Relaxed structures from a DFT study of an O vacancy near the interface of monoclinic ZrO2(001) on amorphous SiO2

They can include metastable forms and reference structures, such as a clean host or a free molecule. Learned potentials proposed many of the starting structures, and made any amorphous part.

A periodic cell (O355Si78Zr100, charge +2), relaxed in HSE06:
533
Lattice="11.6852 11.6515 0 -11.4247 11.6515 0 0 0 26.6745" pbc="T T T"
O 3.392 11.272 0.007
O -0.954 1.847 0.146
O 0.543 4.137 0.088
O 1.081 6.842 0.144
O -3.578 8.864 0.101
O 8.044 8.908 0.126
O -8.069 11.429 0.101
O 3.029 20.353 0.114
O 2.86 8.669 0.241
O -0.545 13.262 0.157
O 0.621 15.78 0.164
O 1.346 18.458 0.241
O 6.532 15.821 0.309
O -5.202 15.831 0.368
O -1.781 5.41 0.514
O -8.612 13.96 0.548
O 0.722 21.034 0.501
O -1.728 16.993 0.611
O 0.569 9.432 0.672
Zr -5.799 11.493 0.707
Zr 5.732 11.487 0.741
O -3.898 11.913 0.658
O 7.591 11.986 0.665
O -6.126 7.085 0.842
O 5.487 7.087 0.827
Zr 3.582 6.821 1.04
Zr -1.513 9.086 1.019
Zr 3.632 18.466 1.029
Zr -1.325 20.712 0.981
Zr 0.808 2.252 1.269
Zr -3.577 4.532 1.294
Zr -3.605 16.166 1.305
Zr 9.328 12.431 1.429
Zr 1.011 13.923 1.403
Zr -6.644 14.856 1.431
Zr -2.222 12.447 1.455
Zr 5.123 14.968 1.463
Zr 0.154 5.651 1.609
Zr -9.111 10.187 1.572
Zr 0.249 17.309 1.637
Zr -4.708 8.032 1.692
Zr 6.898 8.044 1.713
Zr 2.445 10.181 1.676
O 3.688 4.921 1.814
O -10.203 11.975 1.808
O -2.996 14.355 1.824
O 3.871 16.542 1.799
O -5.624 9.812 1.923
O 5.966 9.814 1.929
O 1.425 11.997 1.906
O 8.58 14.364 1.873
O -0.841 7.424 2.028
O -0.667 19.089 2.065
O -1.347 10.792 2.421
O 10.2 10.776 2.417
O -5.907 13.117 2.397
O 5.699 13.189 2.429
O -3.74 6.226 2.487
O -3.631 17.869 2.519
O 0.926 3.827 2.577
O -8.241 8.46 2.605
O 1.013 15.536 2.639
O 3.346 8.468 2.672
O -2.865 8.74 2.744
O 8.711 8.724 2.748
O -0.619 1.753 2.779
O 1.764 6.347 2.794
O -7.644 11.054 2.803
O 3.99 11.092 2.75
O -0.506 13.412 2.811
O 1.937 17.959 2.808
O -5.042 15.679 2.887
O 6.55 15.698 2.861
O 3.495 14.405 3.022
O -1.155 5.159 3.219
O -3.219 12.218 3.311
O 8.344 12.209 3.313
O -7.853 14.526 3.275
O -1.026 16.838 3.287
O 1.393 21.472 3.283
O 1.284 9.832 3.363
O -5.621 7.642 3.534
O 5.954 7.658 3.542
Zr 2.668 4.657 3.738
Zr -1.966 7.041 3.749
Zr -11.187 11.658 3.693
Zr 0.359 11.667 3.743
Zr 2.789 16.273 3.73
Zr -6.665 9.436 3.784
Zr 4.919 9.435 3.806
Zr -4.214 13.96 3.756
Zr 7.38 13.951 3.762
Zr -1.843 18.694 3.773
Zr 4.136 12.749 4.033
Zr -2.816 10.392 4.133
Zr 8.764 10.387 4.127
Zr -7.416 12.715 4.061
Zr -0.586 3.391 4.19
Zr -5.17 5.755 4.217
Zr 1.818 8.001 4.199
Zr -0.492 15.062 4.222
Zr -5.043 17.393 4.226
Zr 1.934 19.662 4.159
O -9.458 12.436 4.449
O 4.377 5.433 4.523
O -4.827 10.108 4.505
O 6.747 10.108 4.511
O 2.107 12.402 4.492
O 4.517 16.993 4.519
O -2.589 3.055 4.561
O -0.214 7.607 4.6
O -2.494 14.709 4.564
O -0.08 19.253 4.613
O 1.322 3.678 5.138
O -3.273 5.994 5.146
O -0.936 10.656 5.083
O 10.635 10.659 5.069
O -5.521 12.989 5.07
O 6.025 12.997 5.065
O 1.437 15.323 5.149
O -7.882 8.32 5.188
O 3.692 8.333 5.228
O -3.144 17.646 5.173
O -0.284 1.485 5.379
O 2.111 6.13 5.44
O -2.498 8.451 5.407
O -7.114 10.805 5.383
O 4.445 10.819 5.374
O -0.15 13.129 5.399
O -4.748 15.46 5.448
O 6.832 15.453 5.427
O 2.246 17.763 5.435
O -2.36 20.105 5.42
O 3.751 13.828 5.843
O 8.36 11.425 5.947
O -7.798 13.718 5.942
O 1.516 20.71 5.936
O -0.962 4.45 5.975
O 1.385 9.05 5.97
O -3.205 11.416 5.955
O -0.849 16.085 6.012
O -5.55 6.657 6.077
O 6.011 6.655 6.102
Zr 1.618 1.745 6.338
Zr -5.209 11.047 6.347
Zr 6.357 11.052 6.342
Zr 1.753 13.406 6.341
Zr -2.984 4.089 6.399
Zr 3.975 6.41 6.438
Zr -0.599 8.682 6.395
Zr -2.879 15.741 6.42
Zr 4.095 18.048 6.422
Zr -0.46 20.332 6.397
Zr 10.123 12.076 6.74
Zr 5.496 14.436 6.742
Zr 0.789 5.106 6.826
Zr -3.787 7.41 6.826
Zr -8.413 9.731 6.781
Zr 3.15 9.742 6.797
Zr -1.444 12.075 6.756
Zr -6.07 14.424 6.762
Zr 0.918 16.759 6.83
Zr -3.654 19.062 6.842
O -4.757 9.2 7.147
O -9.376 11.537 7.082
O 2.21 11.562 7.106
O 4.418 4.574 7.195
O 6.798 9.203 7.152
O -2.363 13.914 7.196
O 9.205 13.918 7.184
O 4.57 16.237 7.205
O -0.128 6.912 7.28
O 0.008 18.565 7.288
O -0.593 10.371 7.675
O -5.181 12.717 7.698
O 6.376 12.727 7.683
O -0.463 22.023 7.669
O 1.658 3.391 7.754
O -2.92 5.714 7.801
O -7.527 8.023 7.797
O 4.033 8.032 7.824
O 1.787 15.046 7.757
O -2.793 17.362 7.826
O 0.127 1.289 7.994
O -6.71 10.593 7.975
O 4.852 10.598 7.974
O 0.254 12.941 8.003
O 7.228 15.299 8.031
O 2.487 5.96 8.082
O -2.105 8.251 8.079
O -4.33 15.299 8.054
O 2.615 17.602 8.073
O -1.972 19.9 8.086
O 2.025 9.383 8.545
O 9.014 11.735 8.544
O 4.402 14.084 8.536
O 2.148 21.023 8.532
O -2.543 11.734 8.557
O -7.12 14.105 8.584
O -0.32 4.743 8.652
O -4.842 7.089 8.714
O 6.717 7.094 8.736
O -0.188 16.397 8.667
Zr -10.444 11.205 8.926
Zr 1.111 11.21 8.935
Zr 8.117 13.543 8.945
Zr 3.354 4.246 9.031
Zr -5.832 8.879 8.99
Zr 5.726 8.882 9
Zr -3.442 13.545 8.965
Zr 3.483 15.893 9.022
Zr -1.232 6.565 9.122
Zr -1.104 18.219 9.134
Zr -6.686 12.258 9.327
Zr 4.866 12.262 9.317
Zr 0.165 2.923 9.415
Zr -2.104 9.921 9.389
Zr 9.453 9.926 9.386
Zr 0.287 14.577 9.423
Zr -4.397 5.254 9.467
Zr 2.516 7.627 9.496
Zr -4.268 16.909 9.493
Zr 2.642 19.273 9.488
O -8.689 11.895 9.712
O 2.868 11.886 9.729
O -4.092 9.595 9.783
O 7.464 9.604 9.781
O -1.83 2.443 9.923
O -1.706 14.09 9.944
O -6.282 16.583 9.928
O 5.278 16.569 9.912
O 0.54 7.165 9.964
O 0.671 18.809 9.969
O -0.227 10.225 10.232
O -0.094 21.878 10.227
O -4.793 12.509 10.298
O 6.757 12.511 10.282
O 2.028 3.21 10.352
O -2.538 5.418 10.428
O -7.112 7.807 10.422
O 4.443 7.808 10.446
O 2.152 14.86 10.352
O -2.409 17.076 10.461
O 0.483 0.992 10.599
O -6.354 10.303 10.563
O 5.201 10.306 10.568
O 0.613 12.642 10.604
O -4.018 14.968 10.59
O 7.541 14.964 10.565
O 2.862 5.64 10.688
O 2.999 17.287 10.671
O -1.772 7.957 10.794
O -1.639 19.614 10.792
O 2.121 8.925 11.145
O -7.072 13.284 11.113
O 4.482 13.304 11.091
O 2.253 20.569 11.137
O -2.516 11.039 11.184
O 9.037 11.045 11.177
O -0.217 3.916 11.293
O -0.092 15.561 11.304
Zr -2.266 3.654 11.626
O -4.802 6.191 11.566
Zr -9.087 12.861 11.583
Zr 2.473 12.87 11.583
O -4.678 17.838 11.591
Zr 4.745 5.974 11.689
Zr -4.432 10.537 11.662
Zr 7.125 10.54 11.663
Zr -2.138 15.31 11.656
Zr 4.879 17.62 11.669
Zr 0.11 8.319 11.756
Zr -5.251 13.873 11.837
Zr 6.308 13.876 11.817
Zr 0.245 19.967 11.762
Zr -7.684 9.543 11.931
Zr 3.869 9.553 11.938
Zr -0.723 11.633 11.876
Zr 10.835 11.628 11.874
Zr 1.568 4.628 12.08
Zr 1.694 16.287 12.077
O -3.952 8.836 12.44
O 7.598 8.836 12.431
O -8.502 11.232 12.38
O 3.056 11.242 12.397
Zr -3.087 7.095 12.45
O 5.175 15.532 12.526
Zr -2.947 18.751 12.459
O 1.461 6.949 12.619
O -6.395 15.523 12.557
O 1.606 18.583 12.606
O -0.445 9.924 12.734
O -0.339 21.567 12.729
O 2.565 2.913 12.906
O -4.179 12.335 12.93
O 7.378 12.345 12.917
O -1.732 13.295 12.883
O 9.828 13.306 12.857
O 2.703 14.577 12.906
O -7.54 7.784 13.038
O -2.133 4.989 13.119
O 3.996 7.809 13.07
O -6.06 10.6 13.134
O 5.494 10.613 13.145
O -3.752 14.736 13.101
O 7.807 14.746 13.073
O -10.736 12.276 13.206
O 0.83 12.303 13.203
O -1.995 16.626 13.162
O -0.857 18.766 13.244
O 3.298 5.473 13.329
O -0.999 7.129 13.268
O 3.442 17.106 13.307
Si 2.714 6.962 13.634
O 4.915 13.262 13.639
Si -7.399 14.752 13.595
Si 4.169 14.783 13.576
Si 2.864 18.596 13.619
O 0.465 4.838 13.684
O -6.632 13.246 13.66
Si -3.134 13.36 13.701
Si 8.428 13.373 13.678
O 0.604 16.483 13.689
Si -0.898 5.621 13.972
Si -0.752 17.278 13.994
O 1.587 9.911 14.33
Si -6.379 11.695 14.28
Si 5.172 11.723 14.275
O 1.724 21.536 14.301
O -3.425 6.986 14.445
O -3.266 18.671 14.445
Si -10.733 11.346 14.516
Si 0.823 11.378 14.509
O 2.266 7.491 15.114
O -7.625 11.148 15.108
O -0.7 11.109 15.055
O 10.87 11.074 15.099
O 3.926 11.178 15.121
O -7.493 15.207 15.098
O 4.131 15.252 15.076
O 2.435 19.117 15.095
O -3.218 13.321 15.328
O 8.354 13.347 15.301
O -5.28 11.877 15.439
O 6.263 11.934 15.433
O -1.097 5.363 15.569
Si 1.611 8.892 15.594
O -2.498 9.159 15.595
O -0.912 17.074 15.597
Si 1.755 20.511 15.571
O 9.056 9.179 15.675
Si -3.233 7.715 15.85
O -9.925 12.011 15.774
O 1.61 12.029 15.791
Si -3.102 19.381 15.868
Si -1.142 9.886 16.019
O 0.214 20.37 16.021
O 0.08 8.803 16.116
Si -0.966 21.497 16.082
Si -8.645 11.187 16.34
Si 2.906 11.22 16.345
Si -4.53 13.019 16.279
Si 7.053 13.056 16.265
O 6.868 7.906 16.533
O -5.427 14.363 16.503
O 6.177 14.415 16.513
Si -6.811 15.219 16.544
Si 4.791 15.274 16.53
O -4.656 7.914 16.564
O -9.065 9.651 16.702
O 2.471 9.684 16.744
O 4.807 5.133 16.884
O 4.927 16.834 16.901
O -2.369 6.959 17.032
Si -1.206 5.849 17.095
Si -1.06 17.549 17.131
O -2.286 18.59 17.051
O 0.218 6.516 17.537
O -1.345 10.546 17.476
O -7.916 14.593 17.532
O 3.674 14.616 17.486
O 10.378 10.426 17.571
O -8.02 11.942 17.613
O 3.509 11.959 17.639
O 0.308 18.255 17.624
O -6.901 7.738 17.742
O 4.635 7.716 17.716
O -4.214 12.397 17.742
O 7.393 12.404 17.703
Si -5.396 8.341 17.916
Si 6.137 8.365 17.876
Si 4.273 6.155 18.014
O -5.17 9.932 18.036
O 6.346 9.96 17.965
Si 4.353 17.847 18.034
O 2.683 5.99 18.239
O 2.769 17.733 18.236
O -1.449 4.725 18.277
O -1.312 16.393 18.287
Si -8.358 13.317 18.403
Si 3.233 13.375 18.381
O 1.496 1.686 18.743
Si 7.109 11.168 18.731
O 1.654 13.43 18.714
Si 1.219 6.312 18.762
Si -4.514 11.189 18.798
Si 1.332 18.106 18.855
Si -1.49 10.849 19.021
Si 10.154 10.704 19.129
O -4.856 7.699 19.319
O 6.667 7.768 19.299
O 5.029 5.707 19.36
O 8.545 10.778 19.383
O -0.601 12.115 19.428
O 5.095 17.362 19.382
O -3.033 10.867 19.458
O 10.914 12.074 19.514
O 1.337 7.771 19.56
O -7.449 13.381 19.72
O 4.149 13.431 19.697
O 1.428 19.471 19.693
Si -0.794 4.408 19.757
O 0.588 5.288 19.821
O -0.667 9.577 19.771
Si 0.518 13.214 19.835
Si -0.64 16.121 19.764
O 0.756 16.939 19.822
Si 0.38 1.479 19.902
Si 0.847 9.201 19.866
O 6.047 11.556 19.886
O -0.398 2.883 20.036
O -5.569 11.526 19.962
O -0.587 21.175 20.006
O -0.289 14.567 20.051
Si -5.398 6.438 20.177
Si 6.173 6.502 20.17
O -4.181 5.415 20.406
O 1.92 10.216 20.36
O -4.002 17.19 20.434
O -9.724 10.221 20.525
Si 0.852 20.68 20.57
Si 5.024 12.498 20.674
Si -6.611 12.478 20.75
O -1.759 4.829 20.986
O -1.595 16.533 21.003
O 1.314 12.633 21.156
O -10.253 12.655 21.255
Si 2.274 11.382 21.505
O 3.856 11.643 21.477
Si -3.224 4.992 21.635
O -6.042 6.826 21.622
O 5.472 6.892 21.588
Si -9.353 11.342 21.649
O -7.75 11.675 21.613
O -5.621 13.446 21.568
O 5.964 13.402 21.598
Si -3.057 16.704 21.647
O -6.171 15.93 22.109
O 5.347 15.86 22.123
O 0.675 20.243 22.124
O -3.659 15.28 22.21
O 7.871 15.25 22.283
Si -5.168 14.706 22.449
Si 6.364 14.662 22.51
Si 5.068 5.779 22.695
O -3.235 6.205 22.736
Si 5.195 17.365 22.71
O -3.071 17.864 22.803
O 1.801 10.666 22.874
O -9.829 10.71 23.088
O 3.58 5.897 23.258
O 3.704 17.519 23.251
Si 0.894 21.082 23.488
O -0.662 10.236 23.938
O -5.488 5.814 23.979
O 6.119 14.105 24.025
O -5.346 14.155 23.97
O -5.378 17.591 23.967
Si -4.107 6.623 24.058
Si -3.962 18.321 24.097
O -0.531 21.564 24.064
Si 0.913 10.352 24.168
O -4.441 8.182 24.313
O 7.217 8.245 24.343
O 10.366 12.362 24.435
O -0.242 3.025 24.523
O 1.742 4.674 24.455
O -3.265 10.404 24.495
O -1.493 12.502 24.513
O 3.706 12.846 24.508
O 1.747 16.513 24.484
O 8.381 10.5 24.573
O 0.233 14.448 24.585
Si 3.242 5.192 24.688
O -7.868 13.123 24.678
Si 3.304 16.831 24.667
O 1.491 20.138 24.66
O -0.702 5.573 24.816
O 1.38 8.996 24.865
Si -1.825 10.936 24.866
Si 9.907 10.87 24.887
O 4.083 15.428 24.937
O -0.768 16.92 24.877
Si 4.812 14.006 24.964
Si -6.584 14.107 24.989
O -7.23 15.579 25.045
O 1.144 11.858 25.081
Si 0.347 4.398 25.153
Si 0.47 15.943 25.22
Si -0.358 1.638 25.3
O -3.269 6.111 25.343
Si -0.206 13.087 25.263
Si -4.259 9.422 25.354
Si 7.381 9.497 25.377
O -3.231 17.729 25.42
Si 2.761 12.395 25.745
Si -1.732 6.319 25.812
O -5.547 10.263 25.801
O 6.052 10.291 25.823
O -10.275 12.761 25.752
O 3.425 6.222 25.869
Si -1.676 17.824 25.871
O 3.645 17.78 25.875
O -1.312 7.845 26.038
Si -8.638 12.765 26.064
O -1.164 19.321 26.092
Si 1.531 19.938 26.26
Si 1.348 8.368 26.382
O -6.154 13.498 26.446
O -1.562 10.811 26.451
O 10.031 10.852 26.51
O 5.13 13.535 26.506
O 2.254 13.676 26.536
